* GaN(0001) with 75% of the surface Ga atoms terminated by OH and 25% by H2O, etch step *Ga + *OH + HCl(g) → *Ga-Cl + H2O(g) (HCl turning OH into H2O), surface unit cell of 1.05 nm²: r²SCAN+rVV10 (remark: other bonds change too; the polar slab has an unscreened field; the saddle covers only a later part of the step; the saddle may be that of another motion; the surface is metastable, as it has a lower form) r(Ga-Cl) at the TS, bond formed 3.51 Å, r(O-H) at the TS, bond formed 1.01 Å, interatomic Cl-H distance in the activated complex (bond cleaved by the reaction) 1.94 Å, interatomic O-Ga distance in the activated complex (bond cleaved by the reaction) 1.92 Å, lower bound on the barrier's imaginary frequency along the reaction coordinate at the transition state 56 cm⁻¹